First-principles data

Crystal	Symmetry	Case	Method	Remark	Result
interstitial O in amorphous In-Zn oxide (In:Zn = 1:5)	-	at a site where it rests at charge 0 as a peroxide ion, with O bonded to In at 2.16 Å, In at 2.21 Å, and O bonded to Zn at 1.97 Å, Zn at 2.00 Å	HSE06 (relaxed in HSE06)	a learned potential made the glass; not checked against measurements, and a related check on crystals missed; one site in one model; a lower form of another sort isn't counted	E_c − ε(0/-) 0.46 eV; E_c − ε(-/2-) 1.13 eV; ε(0/-) − E_v 1.55 eV; ε(-/2-) − E_v 0.89 eV
In-Ga-Zn oxide (amorphous, 1:1:4 metal atomic ratio)	-	O atom (bonded to 1 In, 1 Ga and 1 Zn; 2.38 Å from the defect) at an O vacancy (charge 0; the missing O was bonded to 1 In, 1 Ga and 1 Zn; nearest metals Ga at 1.4 Å, Zn at 1.5 Å, In at 2.8 Å, Ga at 3.3 Å and Zn at 3.5 Å)	LAK on r2SCAN geometries	such values missed their lab check; a learned potential made the glass	¹⁷O QCC (C_Q) 3.44 MHz
splitting of chemisorbed CH2CC into adsorbed CHCC and a hydrogen adatom on Si-terminated MoSi2(112) with the tetragonal structure	-	-	RPBE//rev-vdW-DF2	-	E_TS − E_IS, with the adsorbed reactant as initial state 1.00 eV
α-cristobalite SiO2(101) slab with single (Q3) silanols at a coverage of 4.9 nm⁻²	-	N atom (in C6H18HfMgN3O; bonded to 2 C and Hf; one of 2 alike) of the adsorbed product of the step Mg-O-H* + Hf(NMe2)4 → Mg-O-Hf(NMe2)3* + HNMe2 (earlier: MgCp2 binds at O-H and loses Cp as CpH, then H2O replaces the grafted group's Cp with OH, releasing CpH), adsorbed at an areal density of 0.61/nm²	PBEsol ΔSCF on r2SCAN+rVV10 geometries	its lab check passed, but had no case like this; the product may have lower forms	E_B(N 1s) (adsorbate-free surface E_vac = 0, calibrated to one experimental line) 403.66 eV
InGaZnO4 (IGZO)	P2/m, no. 10	Ir substituting for Ga, cation-ordered structure, total magnetic moment 1 μB for q = +1 and 2 μB for q = 0	HISS	such values missed their lab check	photoluminescence linewidth at 0 K for recombination of a valence-band hole with the defect in charge state 0 0.55 eV
gaseous AsI2	-	name: arsenic diiodide	PBE0-D3(BJ)//ωB97X-D3(BJ)	not checked against measurements; probably a little low, as the bonds to iodine come out too short	VEA 1.82 eV
CHCH2CHC_ads on ruthenium (0001)	-	-	rev-vdW-DF2	this method missed its lab check	E_f (vs. CH4(g), H2(g)) 3.01 eV
gaseous Ni(acac)2	-	acac: acetylacetonato	ωB97M-V//PBE0-D3(BJ)	spin-contaminated; a ground state's spin is unsure	E(triplet) − E(singlet) 3.9 kJ mol⁻¹
gas-phase reaction MoOF4 + cyclo[OSiH2OSiH2OSiH2] → MoO(OSiH2OSiH2OSiH2F)F3	-	second reactant: a molecular model of a siloxane ring of three Si; surface modeled: silica	ωB97X-D3(BJ)	the new group bends back onto the metal, which a surface may not allow	ΔS_rxn at 298 K and 1 bar -152.9 J/(mol K); reaction zero-point energy change ΔE_ZPE 3.6 kJ mol⁻¹
Au adsorbed on free-standing single-layer SnO	-	-	r2SCAN+rVV10	not checked against measurements	E_form (neutral, fcc Au reference) 1.76 eV
amorphous In2O3	-	In atom (neighbours O at 2.08, 2.19, 2.21, 2.23 and 2.48 Å; H at 1.82 Å; nearest metal In at 3.29 Å; 1.82 Å from the defect) at interstitial H (charge -1; as H on metal; nearest metals In at 1.8 Å, In at 2.0 Å, In at 3.1 Å, In at 3.4 Å and In at 3.4 Å)	r2SCAN ΔSCF	not checked against measurements; a learned potential made the glass; usually not the lowest form at this charge; includes a lasting rearrangement of the glass; without the cell's charged background, about 0.2 eV higher per unit of positive charge	ΔBE(In 3d) relative to the In mean in the defect-free film -0.13 eV
polar orthorhombic (Pca21) HfO2 with Sc on 6.25% of the cation sites and compensating vacancies on 1.56% of the O sites	-	zero stress, single Hf30Sc2O63 SQS cell, homogeneous polarization switching with polar and spacer layers interchanged	HSE06 on r2SCAN+rVV10 geometries	not checked against measurements; may be too low, as this method's own top may lie elsewhere; another path to the same state is lower	energy barrier for polarization reversal 57.3 meV per formula unit
V_O in a-In-Ga-O (In:Ga = 1:5)	-	mean over samples, Fermi level at the conduction band minimum, against ½O2	HSE06 hybrid DFT	a learned potential made the glass; not checked against measurements	E_form,min + E_mig (long-range), charge +2 4.41 eV
unimolecular decomposition of SF3Cl(g) to SF2Cl(g) and F(g)	-	-	r2SCAN-D4//ωB97X-D3(BJ)	not checked against measurements	bond dissociation energy at 0 K 3.66 eV
MoCp(CO)2(NO) adsorbed on Mo(110) precovered with 4.6 H per nm²	-	lateral cell area: 1.75 nm²	rev-vdW-DF2	-	shortest Mo(adsorbate)–Mo(surface) bond length 2.79 angstrom; shortest interfacial C–Mo bond, adsorbate C to surface Mo 2.20 angstrom; shortest interfacial O–Mo bond, adsorbate O to surface Mo 2.09 angstrom; shortest interfacial N–Mo bond, adsorbate N to surface Mo 2.10 angstrom; longest intra-adsorbate Mo-C bond length 2.35 angstrom; C–C bond distance in the adsorbate 1.43 angstrom
interstitial O in amorphous In-Ga-Zn oxide (In:Ga:Zn = 2:1:3)	-	at a site where it rests at charge 0 as a peroxide ion, with O bonded to Zn at 2.14 Å, In at 2.27 Å, In at 2.34 Å, and O bonded to Zn at 2.06 Å, Zn at 2.07 Å, Ga at 2.23 Å, Fermi level at the conduction band minimum, against ½O2	HSE06 hybrid DFT	a learned potential made the glass; not checked against measurements, and a related check on crystals missed; one site in one model; includes a lasting rearrangement of the glass	E_f (q = -2) -0.28 eV
TiN(111) bearing a full monolayer of O on the next N sites, one third of them capped with H, vs. amorphous SiO2 at 4.1 OH/nm²	-	initial uptake of dichlorobis(cyclopentadienyl)hafnium with no inhibitor, precursor supplied at 10 Pa	transition-state theory on optB88-vdW//r2SCAN+rVV10 (no better than guessing on published processes)	r2SCAN+rVV10 missed its lab check on sticking probabilities; first steps on ideal surfaces, not a film's selectivity; one patch of a glass that a learned potential made; the limits are for a further step that takes 1 s or no time; the reference surface relaxed to a lower form; the slab has a lower form; this approach missed its lab check on selectivity; uptake on SiO2 may be too low; uptake on oxidised TiN may be too low	lower bound on log10 of the oxidized TiN:SiO2 uptake-rate ratio at 150 °C -10.2; upper estimate of the log10 relative uptake rate, surface-oxidized TiN versus SiO2, at 150 °C -9.1
Si-F hydrolysis of SiH2(SiH3)-F by H2O (halogen-etched Si cluster model, aqueous)	-	associative mechanism, in pure water, 3 extra water molecules treated explicitly	DLPNO-CCSD(T)/CBS//B3LYP-D4 plus ωB97M-V/SMD solvation	this method missed its lab check; the change with temperature is unreliable	log10 k (Eyring, per bond, k in s⁻¹, 80 °C, pure water) -0.8; log10 k (Eyring, per bond, k in s⁻¹, 160 °C, pure water) 0.2
4H-SiC (P63mc) with P on 1.56% of the C sites (7.6×10²⁰ cm⁻³)	-	periodic array of neutral dopants, site beside 4 Si (hexagonal), at the undoped r2SCAN lattice, site symmetry 3m, no spin-orbit coupling	HSE06 on r2SCAN geometries	this method missed its lab check; another form is close in energy, and other methods may prefer it	calculated bandgap shift of the undoped host with the same number of added electrons and a uniform compensating background -0.026 eV; optical effective mass for the same electron doping modelled by a uniform neutralising background instead of dopants 0.408 mₑ; bare plasma frequency ω_p of the dopant-free host with equally many electrons in jellium 1.60 eV
wurtzite-type Al0.83Sc0.17N with yttrium substituted on 16.7% of the cation sites	-	zero external stress, random alloy modelled by one Al32Sc8Y8N48 SQS	HSE06 hybrid DFT	the same calculation in r2SCAN+rVV10 missed its lab check	square of the thickness-mode electromechanical coupling factor k_t 17.0 %
gaseous Mo(Me-amd)	-	name: (N,N'-dimethylacetamidinato)molybdenum	ωB97M-V//ωB97X-D3(BJ)	not checked against measurements; a ground state's spin is unsure	EA_ad 0.44 eV; vertical photodetachment energy of the anion 0.58 eV
amorphous Al2O3 with 7.2 OH per nm², carrying the product of O-H* + Ru(tmm)(CO)3 → O-Ru(CO)3(tmm·H)*	-	reaction Ru(CO)3(tmm·H)* + H2 → RuH(CO)3* + tmm·H2, 1.11 nm² cell, gas at 10 Pa	transition-state theory on optB88-vdW//r2SCAN+rVV10	not checked against measurements; one patch of a glass that a learned potential made; the precursor's own reaction is doubtful; the slab has a lower form	log10 of the rate constant from the adsorbed state in s⁻¹ at 250 °C -2.2
gas-phase reaction Ru(dmpd)2 + Si(OH)4 → Ru(OSi(OH)3)(dmpd) + Hdmpd	-	second reactant: a molecular model of a silanol, in a model with no Si-H; surface modeled: silica; Hdmpd: 2,4-dimethyl-1,3-pentadiene, dmpd: 2,4-dimethylpentadienyl	r2SCAN-D4//ωB97X-D3(BJ)	not checked against measurements; the new group bends back onto the metal, which a surface may not allow	enthalpy of reaction at 298 K 111.0 kJ mol⁻¹
zinc-blende boron phosphide	F-43m, no. 216	W interstitial defect	DD-RSH-CAM	a lower state may be missing; this method missed its lab check	lower end of the stable charge-state range 0.00 e
the reaction Al(C2H5)Cl* → AlCl* + C2H5* on Al/Ir-terminated IrAl(110)	-	-	harmonic transition-state theory on r2SCAN+rVV10//rev-vdW-DF2	the same calculation in rev-vdW-DF2 missed its lab check on barriers	log10 of the rate constant of the forward reaction in s⁻¹ at 200 °C 6.5; log10 of the rate constant of the forward reaction in s⁻¹ at 300 °C 7.5; log10 of the rate constant of the forward reaction in s⁻¹ at 400 °C 8.2; lg(k_rev/s⁻¹) at 300 °C, site-normalised, unit coverages 5.0
HfO2	Pca21	Li on Hf's site	HSE06 hybrid DFT	a charge may not be stable; the host's gap may be too narrow	ε(+/0) − E_v 1.06 eV; E_c − ε(+/0) 5.01 eV; ε(0/-) − E_v 1.11 eV; E_c − ε(0/-) 4.97 eV
the first transition state in the aqueous cleavage of the Al-O bond of Al(OH)2(H2O)-OSi(OH)3 (a cluster model of a silicate of Al) by F⁻	-	3 further explicit waters, etchant at 1 mol/L, a path on which the metal first binds the new group; at this point: Al-F forms	B3LYP-D4/C-PCM	-	d(Al–O) for the bond to the leaving group 1.748 angstrom; modulus of the imaginary frequency ω_i 101 cm⁻¹; incipient Al–F bond length 2.756 angstrom; entering group–reaction centre–leaving group angle 84 deg
AlN (aluminum nitride)	P6_3mc, no. 186	substitutional S on the N site at the (10-10) IDB*, q = +1	r2SCAN meta-GGA	not checked against measurements	ΔE_seg (site adjacent to the fault plane, nearest position, negative = segregation favored) 0.075 eV; ΔE_seg (most favorable site near the fault, negative = segregation favored) -0.074 eV
bare m-ZrO2(-111) surface	-	F atom (bonded to Zr of the surface) of reacted ClF3 (split into ClF (on O and Zr) and 2 × F (on Zr)), adsorbed at an areal density of 0.75/nm²	HSE06 ΔSCF on r2SCAN+rVV10 geometries	its lab check passed, but had no case like this; other products may be lower	E_B(F 1s) (adsorbate-free surface E_vac = 0, calibrated to one experimental line) 688.66 eV
the reaction Ti(N(CH3)2)(NH2)* → Ti(N(CH3)2)(NH)* + H* on N/Ti-terminated TiN(100)	-	-	RPBE//rev-vdW-DF2	this method puts whole depositions too far uphill	reaction energy with each species adsorbed separately 0.65 eV
bare Si(001)-2×1	-	band of the symmetric Si-H stretch of SiH2 bonded to Ge and Si (mixed with the Si-H stretch of SiH3 bonded to Si; one mode per cell) at the reacting site after the step Si2H6(g) → Si2H5* + H* (at neighbouring atoms of two dimers in one row (bare Si and bare Ge)), A_cell = 2.4 nm²	rev-vdW-DF2	not checked against measurements; the product may have lower forms	infrared band strength per cell for out-of-plane polarisation 5.5 km/mol
4H-silicon carbide	P6_3mc, no. 186	Cl substituting for C, 4H polytype, charge 0, spin 1/2, on the hexagonal site of C, about Cs symmetry, nucleus: C with 4 Si at 1.88 to 1.89 Å, 4.38 Å from the atom with the most spin, mean of 2 alike	DD-PBE0 on HSE06 geometries	-	carbon-13 contact hyperfine coupling 20.5 MHz; anisotropic ¹³C HFC A_aniso (A∥ = A_iso + 2A_aniso) 1.55 MHz; spin-up minus spin-down electron count in the atom's Voronoi cell 0.016 electrons